Calculated properties

When the reaction Al(CH3)3(g) → Al(CH3)2* + CH3* (dissociative adsorption; Al(CH3)2 goes to the Al rest atom and CH3 to the Al adatom) at an adatom and the nearest rest atom (bare Al and bare Al) on clean Al-adatom-reconstructed AlN(0001)-2×2 (in-plane supercell area of 1.00 nm²) is calculated with rev-vdW-DF2//r²SCAN+rVV10 (remark: not checked against measurements), the adsorption energy E_ads of the reactant (negative = exothermic) is -1.87 eV.